amorphous InGaZnO4 with a low mass density of 5.24 g cm⁻³, Zn atom (bonded to 4 O at 1.93 to 2.08 Å), quenched structure 5, no defects by r2SCAN with semicore states (remark: such values missed their lab check; a learned potential made the glass) => electric quadrupole interaction constant C_Q(⁶⁷Zn) 21.0 MHz
amorphous oxide of In and Zn in the atomic ratio 1:3, Zn atom (bonded to 5 O; 3.37 Å from the defect) at an O vacancy (charge 0; the missing O was bonded to 1 In and 3 Zn; nearest metals In at 1.7 Å, Zn at 1.8 Å, Zn at 1.9 Å, Zn at 2.3 Å and Zn at 3.4 Å) by LAK on r2SCAN geometries (remark: such values missed their lab check; a learned potential made the glass) => electric quadrupole interaction constant C_Q(⁶⁷Zn) -13.5 MHz
amorphous oxide of In and Zn in the atomic ratio 2:1, Zn atom (bonded to 4 O at 1.91 to 2.07 Å), quenched structure 2, no defects by DFT-r2SCAN (remark: such values missed their lab check; a learned potential made the glass; the sign means little, as η is near 1) => electric quadrupole interaction constant C_Q(⁶⁷Zn) -27.2 MHz, quadrupolar asymmetry 0.98
amorphous In-Ga-Zn-O (In:Ga:Zn = 1:1:2), Zn atom (bonded to 3 O and 1 H; to 4 O without the defect; 1.82 Å from the defect) at an O vacancy holding one H (charge -1; as H on metal; the missing O was bonded to 1 In, 1 Ga and 2 Zn; nearest metals Zn at 2.0 Å, Ga at 2.0 Å, In at 2.1 Å, Zn at 2.3 Å and Zn at 3.4 Å) by DFT-r2SCAN (remark: such values missed their lab check; a learned potential made the glass; it may ionize in a larger cell; metals trap two of the electrons, and in HSE06 such forms are almost never as stable as charge +1) => electric quadrupole interaction constant C_Q(⁶⁷Zn) 25.9 MHz, quadrupolar asymmetry 0.70
amorphous In-Ga-Zn oxide (In:Ga:Zn = 4:2:3), Zn atom (bonded to 4 O at 1.91 to 2.17 Å), defect-free, quenched sample 1 by LAK on r2SCAN geometries (remark: such values missed their lab check; a learned potential made the glass) => electric quadrupole interaction constant C_Q(⁶⁷Zn) -21.0 MHz
amorphous In-Ga-Zn-O (In:Ga:Zn = 1:1:4), Zn atom (bonded to 4 O; 3.72 Å from the defect) at interstitial H (charge +1; as a hydroxyl; nearest metals Ga at 2.4 Å, Zn at 2.6 Å, In at 2.6 Å, Ga at 3.1 Å and Ga at 3.5 Å) by DFT-r2SCAN (remark: such values missed their lab check; a learned potential made the glass; the sign means little, as η is near 1) => electric quadrupole interaction constant C_Q(⁶⁷Zn) -22.4 MHz, quadrupolar asymmetry 1
amorphous In-Ga-Zn oxide (In:Ga:Zn = 5:1:6), Zn atom (bonded to 4 O; 2.36 Å from the defect) at interstitial H (charge -1; as a hydroxyl; nearest metals Zn at 2.4 Å, Zn at 2.5 Å, In at 2.6 Å, In at 2.6 Å and In at 3.1 Å) by LAK on r2SCAN geometries (remark: such values missed their lab check; a learned potential made the glass; it may ionize in a larger cell; metals trap two of the electrons, and in HSE06 such forms are almost never as stable as charge +1; includes a lasting rearrangement of the glass) => electric quadrupole interaction constant C_Q(⁶⁷Zn) -27.9 MHz
amorphous In-Ga-Zn-O (In:Ga:Zn = 5:1:3), Zn atom (bonded to 5 O; to 4 O without the defect; 2.87 Å from the defect) at an O vacancy holding one H (charge -1; as H on metal; the missing O was bonded to 1 Ga and 2 Zn; nearest metals In at 1.6 Å, In at 1.8 Å, Zn at 1.9 Å, Zn at 3.5 Å and In at 3.6 Å) by HSE06 on r2SCAN geometries (remark: such values missed their lab check; a learned potential made the glass; it may ionize in a larger cell; metals trap two of the electrons, and in HSE06 such forms are almost never as stable as charge +1) => electric quadrupole interaction constant C_Q(⁶⁷Zn) 17.6 MHz
amorphous In-Ga-Zn-O (In:Ga:Zn = 3:1:2), Zn atom (bonded to 4 O at 1.91 to 2.15 Å), quenched structure 6, no defects by r2SCAN with semicore states (remark: such values missed their lab check; a learned potential made the glass) => electric quadrupole interaction constant C_Q(⁶⁷Zn) -25.3 MHz
amorphous In-Ga-Zn-O (In:Ga:Zn = 3:1:1), Zn atom (bonded to 4 O; 2.78 Å from the defect) at interstitial H (charge +1; as a hydroxyl; nearest metals Ga at 2.4 Å, Zn at 2.7 Å, Zn at 2.8 Å, Zn at 2.9 Å and Ga at 3.0 Å) by LAK on r2SCAN geometries (remark: such values missed their lab check; a learned potential made the glass) => electric quadrupole interaction constant C_Q(⁶⁷Zn) -22.5 MHz
amorphous oxide of Ga and Zn in the atomic ratio 1:2, Zn atom (bonded to 4 O; to 5 O without the defect; 2.03 Å from the defect) at an O vacancy (charge 0; the missing O was bonded to 2 Ga and 1 Zn; nearest metals Ga at 1.5 Å, Ga at 1.6 Å, Zn at 2.0 Å, Zn at 2.7 Å and Zn at 3.6 Å) by LAK on r2SCAN geometries (remark: such values missed their lab check; a learned potential made the glass) => electric quadrupole interaction constant C_Q(⁶⁷Zn) 38.8 MHz
amorphous oxide of Ga and Zn in the atomic ratio 1:5, Zn atom (bonded to 4 O; 3.18 Å from the defect) at interstitial H (charge -1; as H on metal; nearest metals Zn at 1.6 Å, Zn at 1.7 Å, Zn at 3.2 Å, Zn at 3.2 Å and Zn at 3.2 Å) by DFT-r2SCAN (remark: such values missed their lab check; a learned potential made the glass; usually not the lowest form at this charge) => electric quadrupole interaction constant C_Q(⁶⁷Zn) -23.1 MHz, quadrupolar asymmetry 0.42
amorphous In-Ga-Zn oxide (In:Ga:Zn = 2:1:2), Zn atom (bonded to 5 O; 3.98 Å from the defect) at an O vacancy (charge 0; the missing O was bonded to 2 In and 2 Zn; nearest metals Zn at 1.8 Å, In at 1.9 Å, Zn at 2.2 Å, In at 2.5 Å and In at 2.9 Å) by DFT-r2SCAN (remark: such values missed their lab check; a learned potential made the glass; it may ionize in a larger cell) => electric quadrupole interaction constant C_Q(⁶⁷Zn) 11.5 MHz, quadrupolar asymmetry 0.52
amorphous In-Ga-Zn-O (In:Ga:Zn = 1:3:6), Zn atom (bonded to 4 O at 1.87 to 2.11 Å), quenched structure 4, no defects by HSE06 on r2SCAN geometries (remark: such values missed their lab check; a learned potential made the glass) => electric quadrupole interaction constant C_Q(⁶⁷Zn) -31.7 MHz
amorphous In-Ga-Zn oxide (In:Ga:Zn = 2:1:3), Zn atom (bonded to 4 O; 3.94 Å from the defect) at an O vacancy holding two H (charge 0; as two H on metals; the missing O was bonded to 1 In, 1 Ga and 2 Zn; nearest metals Ga at 1.9 Å, Zn at 2.1 Å, Zn at 2.1 Å, In at 2.4 Å and Zn at 3.3 Å) by HSE06 on r2SCAN geometries (remark: such values missed their lab check; a learned potential made the glass) => electric quadrupole interaction constant C_Q(⁶⁷Zn) 29.2 MHz
amorphous oxide of Ga and Zn in the atomic ratio 5:1, Zn atom (bonded to 4 O; 3.78 Å from the defect) at interstitial H (charge -1; as H on metal; nearest metals Ga at 1.7 Å, Ga at 2.0 Å, Ga at 2.5 Å, Zn at 2.9 Å and Ga at 3.1 Å) by LAK on r2SCAN geometries (remark: such values missed their lab check; a learned potential made the glass; usually not the lowest form at this charge) => electric quadrupole interaction constant C_Q(⁶⁷Zn) 39.1 MHz